First-principles data

| formula | symmetry | case | functional | remark | E_f [eV atom⁻¹] |
|---|---|---|---|---|---|
| C2H4N4 | Cc, monoclinic | - | HSE06+D3(BJ) | doubtful: it includes the strain energy of another functional's geometry | 0.03 |
| ZnSnSb2 | I-42d, tetragonal | - | LDA | - | -0.02 |
| PbMgSe2 | R-3m, rhombohedral | P-1 ordering, 50% unlike pairs | GAM | doubtful: it includes the strain energy of another functional's geometry | -0.50 |
| MoTiSn2Se8 | C2/m | - | GGA-PBEsol | - | -0.51 |